Calculated properties

Formula; Symmetry; Case; Functional; Remark; Result; experiment
CrFe3S4; P-43m; -; optB88-vdW; -; magnetic moment 0.19 μB/atom; -
ZrS₂; P6₃mc; -0.5% biaxial strain in the (0001) plane; HSE06+D3; doubtful: differences from other cells or methods may come from unequal k-meshes, smearings or other settings; electron effective mass 0.70 m_e; -
Co₅Al; P-62m; at 8 GPa; DFT (LDA); -; "density of states within about 0.2 eV of the Fermi level 1.306 states/eV per atom; spin polarisation near the Fermi level -54.75 %; largest spin moment on one atom 1.296 μB; magnetocrystalline anisotropy (positive for an easy axis) -0.002 meV/atom; magnetocrystalline anisotropy per volume (positive for an easy axis) -0.029 MJ/m³; orbital moment of the most magnetic element 0.064 μB"; -
CoPt₂Pd₂; I4/mmm; at 15 GPa; DFT-r2SCAN; -; "density of states within about 0.2 eV of the Fermi level 0.869 states/eV per atom; spin polarisation near the Fermi level -53.27 %; largest spin moment on one atom 2.228 μB"; -
TaPt; Pm-3m; -; DFT-PBEsol; -; "density of states within about 0.2 eV of the Fermi level 1.335 states/eV per atom; mean Fermi velocity 4.567 10⁵ m/s"; -
CuAlS₂; P4₂/m; on the lattice of CuAlSe2; HLE17; -; electron effective mass 0.68 m_e; unstrained CuAlS2 (I-42d): electron mass = 0.12 m_e (single crystal, exciton reflectivity analysis)
Pb₆SiO₈; F-43m; -; DFT-HSE06; -; calculated band gap 3.20 eV; -
inverse Heusler Fe₂CoGe; -; -; DFT-PBEsol; -; "elastic constant C12 196.2 GPa; elastic constant C44 136.2 GPa; largest spin moment on one atom 2.621 μB; magnetocrystalline anisotropy (positive for an easy axis) 0.000 meV/atom; magnetocrystalline anisotropy per volume (positive for an easy axis) 0.000 MJ/m³; orbital moment of the most magnetic element 0.034 μB"; -
Zr₂ScN; P6₃/mmc; -; SevenNet-0 (machine-learned potential); -; lowest optical phonon at the zone centre (negative if imaginary) 29.10 cm⁻¹; -
ErNiO₂; R-3m; -; DFT-HSE06; "not the ground state; doubtful: the run may have ended in a false, metastable or unconverged electronic or spin state"; calculated band gap 0.00 eV; -
Mo₈Zn; I4/mmm; -; DFT-PBEsol; -; density of states within about 0.2 eV of the Fermi level 0.782 states/eV per atom; -
In2GaSe2S; P3m1; +3.6% shear strain between [1-100] and [0001]; HSE06+D3(BJ); -; calculated smallest direct gap 1.359 eV; -
IrPt₂Cu₃; Pmmm; -; DFT-r2SCAN; -; elastic Debye temperature 296.5 K; -
SrY₄Se₅; R-3m; -; PET-OMat-S (machine-learned potential); -; volume 25.2 Å³/atom; -
MoSi2-type Au₂Al; -; -; DFT (LDA); -; "density of states within about 0.2 eV of the Fermi level 0.235 states/eV per atom; mean Fermi velocity 11.55 10⁵ m/s"; -
Sr₂WO₄; I4/mmm; -; SCAN; -; calculated band gap 0.00 eV; -
Ag₇Cd; Fmmm; on the lattice of Ag7In; DFT-r2SCAN; -; bulk modulus 93 GPa; -
Ge₂Si; I4/mmm; started as MoSi2 type; PET-MAD-S 1.6 (machine-learned potential); doubtful; energy relative to the I4/mmm structure 35.84 meV/atom; -
Li₂SiSe₂S; Cmc2₁; -; DFT-HSE06; -; electron effective mass 0.52 m_e; -
post-perovskite MgGeO3; Cmcm; +0.5% biaxial strain in the (001) plane; DFT-r2SCAN; -; "lattice constant a 2.824 Å; lattice constant b 9.382 Å; lattice constant c 6.917 Å; density 5.252 g/cm³; mean distance to the nearest neighbour 1.933 Å; shortest distance from Ge to its first shell of neighbours 1.899 Å"; unstrained MgGeO3 (ilmenite, R-3): density = 4.97 g/cm³
TiCo2NiSi5; P3m1; -; DFT-PBEsol; -; formation energy -0.59 eV/atom; -
MgMoN2; P63mc; -; DFT-PBEsol; -; median energy of the optical transitions 3.879 eV; -
TiTa₂Mo₅; I4/mmm; -0.8% uniaxial strain along [110]; DFT-PBEsol; -; volume 15.7 Å³/atom; -
HfZr₂N; Immm; -; PET-OMat-S (machine-learned potential); -; formation energy -0.94 eV/atom; -